Calculated properties

With DD-PBE0 on HSE06 geometries, we obtain for Cu on Zr's site in monoclinic ZrO2 in P21/c (charge +2, spin 3/2, about C1 symmetry, nucleus: Zr with 7 O at 2.04 to 2.36 Å, 2.36 Å from the atom with the most spin) (remark: hardly checked against measurements for such a metal; a lower, rearranged state exists; the ground state is unsure; the isotropic part lacks core polarization) a ⁹¹Zr anisotropic hyperfine coupling constant b (A∥ = a + 2b) of -0.19 MHz.